When the bond scission step ScCl<sub>3</sub>* → ScCl<sub>2</sub>* + Cl* on the Al/Sc-terminated (111) facet of Al<sub>3</sub>Sc decorated with Al adatoms at 16.4 nm⁻² (slab area 1.16 × 10⁻¹⁴ cm² per cell) is calculated with harmonic transition-state theory on optB88-vdW//rev-vdW-DF2 (remark: the same calculation in rev-vdW-DF2 missed its lab check on clean surfaces' barriers; the barrier may be too high, as the path starts above the reactants' lowest state; the surface itself rearranges; the layer rearranges into a lower form than its reference; may be too fast, as any rise to the separated fragments isn't counted), the log10 of the fraction of gas-phase collisions with the surface that lead to reaction at 300 °C is 0.0.